We ran ωB97M-V/SMD//B3LYP-D4 on the H3PO4-assisted SiF3-NHSi(NH2)3 + H2O reaction (aqueous Si–N cleavage, silicon nitride cluster model) (1 M etchant, 3 more waters treated explicitly, associative channel) (remark: this method missed its lab check; the change with temperature is unreliable; ωB97M-V's Si-N barriers are far below those from measured etch rates) and found that its activation free energy at 80 °C (largest rise from the reactants or any earlier minimum) is 22.1 kJ/mol, its log10 of the per-bond transition state theory rate in s⁻¹ at 80 °C in 1 M etchant is 9.6, its activation free energy at 160 °C (largest rise from the reactants or any earlier minimum) is 38.3 kJ/mol and its log10 of the per-bond transition state theory rate in s⁻¹ at 160 °C in 1 M etchant is 8.3.
We ran HSE06 ΔSCF on r2SCAN+rVV10 geometries on a surface O atom (bonded to H, and to O of the adsorbate; 0.2 Å above the adsorbate-free surface's top heavy atom) beside reacted atomic O (turned into HO2 (with OH from the slab, on Ga)) on (010) β-Ga2O3 hydroxylated to 5.8 bridging and 5.8 terminal OH/nm² (coverage 0.73 × 10¹⁴ cm⁻²) (remark: its lab check passed, but had no case like this; other products may be lower; less sure, as electrons probably drifted into a level that the hole pulls down) and found that its O 1s binding energy (referenced to the vacuum level of the adsorbate-free surface, calibrated to one measured line) is 538.91 eV and its O 1s CLS relative to the substrate component is 3.15 eV.